{"compound": "Be2ZnCdO4", "space_group": "Pm, No. 6", "system": "ε_[100] = -1.5%, uniaxial", "method": "HSE06@PBE", "theoretical band gap [eV]": 3.0}
{"compound": "KBiHf2O6", "space_group": "Pmm2, No. 25", "system": "at a pressure of 7.5 GPa", "method": "GGA-PBEsol", "cell volume per atom [A^3/atom]": 13}
{"compound": "Ta2TiVC4", "space_group": "P2/m", "system": "+3% biaxial strain in the (001) plane", "method": "r²SCAN", "electronic density of states near the Fermi level (within about 0.2 eV) [states/eV per atom]": 0.408}
{"compound": "Sn4S5Se3", "system": "atomically thin sheet, uniaxial strain ε_yy = -1%, y in-plane and ⊥ shortest lattice vector", "method": "HSEsol", "remark": "doubtful", "electron affinity (EA) [eV]": 4.9}
{"compound": "CoAl3", "space_group": "Pm-3m, No. 221", "method": "AM05", "cell volume per atom [A^3/atom]": 13}
{"compound": "TaSiC2", "space_group": "R3m, No. 160", "method": "LAK", "electronic density of states near the Fermi level (within about 0.2 eV) [states/eV per atom]": 0.350, "average v_F [10⁵ m/s]": 3.776}
{"compound": "Nb3Sb", "space_group": "Pm-3n, No. 223", "system": "(111) plane strained biaxially by +1%", "observed": "unstrained Nb3Sb (β-W, Pm-3n): a = 5.263 Å, density = 8.83 g/cm³", "method": "r²SCAN", "cell parameter a [Å]": 5.300, "mass density [g/cm^3]": 8.938, "mean nearest-neighbour distance [Å]": 2.726, "shortest center-to-vertex distance in the Nb coordination polyhedron [Å]": 2.650, "largest Nb–ligand distance in the first coordination shell [Å]": 3.285, "(111) out-of-plane strain [%]": -0.936}
{"compound": "SnPbO3", "space_group": "Amm2, No. 38", "method": "LDA", "CBM effective mass [m_e]": 0.28}